First-principles data

Task: estimate the scalar-relativistic r²SCAN result for an isolated pair of neutral P and Zn atoms (lowest electronic state found).
Answer: highest occupied molecular orbital energy at a separation of 1.8 Å -5.05 eV, highest occupied molecular orbital energy at a separation of 2 Å -4.80 eV and highest occupied molecular orbital energy at a separation of 2.2 Å -4.80 eV